Simulation summary

monoclinic HfO2 [P21/c], In on Hf's site next to a vacancy of O, in its lowest form at each charge / HSE06 hybrid DFT (remark: not checked against measurements) / relaxation volume (charge +2, Fermi level at the valence band top): 2.7 Å³ / relaxation volume (charge +2, Fermi level at the conduction band bottom): 2.8 Å³
bare InAs(110) surface, surface In atom (bonded to 3 As, and to N of the adsorbate; 0.2 Å below the adsorbate-free surface's top heavy atom) beside the adsorbed product of the step NH3 → NH2* + H* (NH3 dissociates at a bond to H), adsorbed at a surface density of 0.64 × 10¹⁴ per cm² / r²SCAN ΔSCF on r²SCAN+rVV10 geometries (remark: its lab check passed, but had no case like this; the product may have lower forms) / core-level In 3d5/2 binding-energy shift (relative to the substrate's own line): -0.30 eV / initial-state part of the In 3d5/2 shift (relative to the substrate's own line): -0.62 eV / final-state (screening) part of the In 3d5/2 shift (relative to the substrate's own line): 0.32 eV
CuAl [C2/m], interstitial N next to a vacancy of Al, vacancy on the 4i Al site whose nearest neighbor is Cu at 2.43 Å, cell with β = 125° / RPBE (remark: not checked against measurements; a lower pair with a displaced host atom isn't counted; probably only metastable against splitting into two defects) / formation energy relative to that of N's most stable site (extreme Cu-rich limit, where a native defect costs no energy): 0.72 eV / formation energy relative to that of N's most stable site (extreme Al-rich limit, where a native defect costs no energy): 1.52 eV / formation energy relative to that of N's most stable site (chemical potentials midway between their two extremes): 1.12 eV
C out-diffusion at the Al-terminated γ-TiAl(110) surface, indices of the four-atom cell, 1.5 C atoms/nm², from its most stable site up to 2.15 Å deep to that on the surface / rev-vdW-DF2 (remark: not checked against measurements) / overall barrier (without zero-point energy): 2.22 eV / zero-point correction to the barrier: -0.04 eV / rate prefactor (300 °C): 1e+13 s⁻¹
ordered Hf₀.₅Zr₀.₅O₂ [Pc, #7], substitutional tungsten impurity at the hafnium site next to a substitutional fluorine impurity at the oxygen site (W(Hf)–F(O)), polar orthorhombic phase, Hf and Zr in alternate (001) planes, charge +1, spin 1, on the O site with 2 Hf and 1 Zr at a mean 2.11 Å, about C1 symmetry, nucleus: Zr with 7 O at 2.03 to 2.29 Å, 3.38 Å from the atom with the most spin / PBEsol on HSE06 geometries (remark: hardly checked against measurements for such a metal; the isotropic part is numerically unsure by about 3 MHz; the isotropic part lacks core polarization) / isotropic ⁹¹Zr hyperfine coupling a: -8.97 MHz
bare GaN(101̄0) surface, ordered monolayer of the carboxylic acid C13H10O2 (R-COOH → RCOO* + H*, R = biphenyl-4-yl, H* on a surface anion) / BEEF-vdW on rev-vdW-DF2 geometries (remark: not checked against measurements; a small difference, which magnifies errors) / reaction energy per added molecule (on going from 2.43 to 3.04 per nm², negative if favourable): -4.3 eV / reaction energy per added molecule (on going from 3.04 to 4.06 per nm², negative if favourable): -2.6 eV
sapphire (aluminum(III) oxide), substitutional silicon impurity at the aluminum site next to a substitutional nitrogen impurity at the oxygen site (Si(Al)–N(O)), charge-state-specific ground-state geometry / DD-r²SCAN (remark: the supercell may bias an open shell's anisotropy; not checked against measurements) / slope of the formation energy with tensile biaxial strain in the (001) plane (charge +1, Fermi level at the valence band top): 90 meV/% / slope of the formation energy with tensile strain under uniaxial stress along [100] (charge +1, Fermi level at the valence band top, minimum over orientations): 13 meV/% / slope of the formation energy with tensile strain under uniaxial stress along [100] (charge +1, Fermi level at the valence band top, maximum over orientations): 48 meV/%
Ni₂Si (dinickel silicide) [Pnma, #62], Sc solute, rich limits from the elemental reference phases or the onset of spontaneous vacancy formation, neglecting secondary compound phases / PBEsol on r²SCAN geometries (remark: the same calculation in r2SCAN missed its lab check) / equilibrium activation energy of diffusion by Ni vacancies, from its most stable site (Ni-rich): 4.44 eV / equilibrium activation energy of diffusion by Ni vacancies, from its most stable site (Si-rich): 1.83 eV
Si₂N₂O (disilicon dinitride oxide) [Cmc2₁, #36], substitutional vanadium impurity at the silicon site, defect charge 0, electron spin 1/2, point symmetry ~C1 / DD-PBE0 on HSE06 geometries / net spin on all the N atoms: -0.01 electrons / net spin on all the O atoms: 0.01 electrons / net spin on all the Si atoms: 0.03 electrons / net spin on all the V atoms: 0.97 electrons
substitutional As at the Si dangling-bond site (three N neighbours) near the interface between Si₃N₄ and the polar faces of GaN, GaN(0001̄)/a-Si₃N₄, N face, interface 2, distance 1.0 Å into a-Si₃N₄ / HISS (remark: one site in one model; the glass itself may hold the carrier; includes a wider rearrangement of the stack; the same calculation in HSE06 missed its lab check) / transition level above valence band of GaN (+1/0): 0.54 eV
pristine (0001) facet of Ti, ordered monolayer of the amine C6H7N (R-NH2 → RNH2*, R = phenyl) / r²SCAN+rVV10 on rev-vdW-DF2 geometries (remark: this kind of calculation missed its lab check; r2SCAN+rVV10's magnetism here may be an artefact; at one density or more, not every molecule is bonded to the surface; at one density or more, a ring has leant over, and binds through its carbons; at one density or more, without spin, though the layer may be magnetic) / packing density with the lowest energy per molecule (out of 3.37, 3.85 and 4.49): 3.37 molecules/nm²
TaAl₃ (tantalum trialuminide) [I4/mmm, #139], D022, uniaxial [001] tension under a fixed hydrostatic tension of 2 GPa, all other stress components relaxed, stress and strain taken as increments from the hydrostatic state / r2SCAN meta-GGA (remark: past the first instability in r2SCAN) / volume change (at 30% tensile strain): 25.4 %
bilayer of GaSe-type Ga2SSe (S-Ga-Ga-Se from the bottom) on HfS2 in AbC BaaB stacking, sites labeled bottom to top, uppercase for anions and lowercase for cations, strained to the same lattice parameter / r²SCAN+rVV10 (remark: not checked against measurements) / valence band maximum relative to the vacuum above (at 0.17 of the way from Γ to K): -6.093 eV / share of the valence band maximum on layer 1 from the bottom: 11 % / share of the valence band maximum on layer 2 from the bottom: 89 % / conduction band minimum relative to the vacuum above (at M): -4.907 eV / share of the conduction band minimum on layer 1 from the bottom: 99 % / share of the conduction band minimum on layer 2 from the bottom: 1 %
4H-SiC [P63mc], Be on Si's site, 4H polytype, charge 0, spin 1, on the hexagonal site of Si, about Cs symmetry, nucleus: Si with 4 C at 1.87 to 1.89 Å, 1.87 Å from the atom with the most spin, mean of 2 alike / HSE06 hybrid DFT / net spin on the atom (in its Voronoi cell): 0.001 electrons / net s spin on the atom (in its PAW sphere): -0.003 electrons / net p spin on the atom (in its PAW sphere): -0.006 electrons / net d spin on the atom (in its PAW sphere): 0.007 electrons
N vacancy decorated with 2 H atoms in the interfacial region of Al₂O₃ on GaN(0001), at a depth of 1.5 Å in GaN, measured from interface 1 between its Ga face (0001) and Al₂O₃ / HSE06 hybrid DFT (remark: one site in one model; an unsure charge correction; not checked against measurements) / binding energy (positive if bound) relative to 2 free H atoms (charge -3 before and after): 4.77 eV
CoSi (cobalt monosilicide) [P2₁3, #198], isolated 0.62 nm thick (110) slab, 12 atomic layers, Si-terminated on both faces and cut 0.58 Å above the next Co/Si layer, ordered H adlayer of 3.7 atoms/nm² on the top face, 300 K, current along [001] / r2SCAN meta-GGA (remark: not checked against measurements; magnetic here, unlike the bulk, perhaps spuriously; functionals differ widely on its moments) / ballistic conductance per width (Fermi level shifted by -0.2 eV): 2.21 G₀/nm / ballistic conductance per width (Fermi level shifted by -0.1 eV): 1.58 G₀/nm / ballistic conductance per width (Fermi level shifted by +0.1 eV): 1.50 G₀/nm / ballistic conductance per width (Fermi level shifted by +0.2 eV): 1.98 G₀/nm
an extra La atom in amorphous SiOₓ with x = 1.75, mean over cells' lowest sites / r²SCAN+rVV10 on r²SCAN geometries (remark: not checked against measurements; the glass is a bond-switching model) / transition level above valence band (+3/+1): 1.01 eV / transition level above valence band (+1/0): 3.60 eV
HCOOH* → HCOO* + H* on Ru(0001) precovered with 1.3 cod nm⁻², 1.59 nm² cell, cod: 1,5-cyclooctadiene / r²SCAN+rVV10//rev-vdW-DF2 (remark: not checked against measurements) / reaction energy (each species adsorbed separately): -1.34 eV
a-Ga-Zn-O (cation ratio Ga:Zn = 1:1), Zn atom (bonded to 4 O; 2.92 Å from the defect) at an O vacancy holding one H (charge +1; as H on metal; the missing O was bonded to 2 Ga and 1 Zn; nearest metals Ga at 1.8 Å, Zn at 2.1 Å, Ga at 2.8 Å, Zn at 2.9 Å and Ga at 3.2 Å) / r2SCAN meta-GGA (remark: such values missed their lab check; a learned potential made the glass) / quadrupole coupling C_Q of ⁶⁷Zn: -14.9 MHz / field-gradient asymmetry η: 0.71
reaction Ir(C2H4)2(Cp)* → Ir(cyclo[CCHCHCHCH])(C2H4)2* + H* on Ir(211) precovered with 5.5 H per nm², simulation cell of 1.82 nm² in the surface plane / r²SCAN+rVV10//rev-vdW-DF2 (remark: the same calculation in rev-vdW-DF2 missed its lab check on clean surfaces' barriers; the barrier may be far too high, as the path may not begin at the reactant's lowest pose) / energy of the transition state relative to the gas-phase reactant: -2.89 eV / energy of the transition state less that on the clean surface, both relative to the gas: 1.67 eV
SiCl₃I adsorbate on a Ni/Si-terminated NiSi(010) slab (bulk axes b < a < c) / optB88-vdW//rev-vdW-DF2 (remark: the same calculation in rev-vdW-DF2 missed its lab check) / adsorption energy (negative if bound): -0.70 eV / formation energy (against HCl(g), SiH4(g), HI(g) and H2(g)): -3.80 eV
OH-terminated α-cristobalite SiO₂(101) bearing 4.9 single Si–OH groups per square nanometer, intact adsorbed SiMe(OMe)3, adsorbed at a surface density of 0.61 × 10¹⁴ per cm² / r²SCAN on r²SCAN+rVV10 geometries / shift of the vacuum level by the adsorbate (relative to the adsorbate-free surface): -0.89 eV
the aqueous oxidation of the Ge-Si bond of GeH(SiH3)(OH)-SiH3 (a cluster model of SiGe) by ClO⁻, 3 further explicit waters, etchant at 1 mol/L, multistep oxidation / LC-ωPBE-D3(BJ)/SMD//B3LYP-D4 (remark: this method missed its lab check; the change with temperature is unreliable; only the oxidant's O transfer was searched, and its Cl transfer may be much faster; ωB97M-V's barriers for Ge and SiGe are far above those from measured etch rates) / log10 of the Eyring rate per bond in s⁻¹ (80 °C, 1 mol/L of etchant): 1.4
ZrO₂(1̄11) (monoclinic, hydroxylated, bridging OH at 4.5 nm⁻²), C atom (bonded to 2 H, C and Ga; C-C 1.52 Å, C-Ga 2.03 Å) of intact adsorbed GaEt3, adsorbed at a surface density of 0.75 × 10¹⁴ per cm² / PBEsol ΔSCF on r²SCAN+rVV10 geometries (remark: not checked against measurements; a bond of the surface opens) / core-level C 1s binding-energy shift (relative to C bonded to 2 H, C and Ga in gaseous GaEt3): -1.18 eV